DFT results

- Sr4SiTeS (I212121, #24): HSE calculated band gap 1.24 eV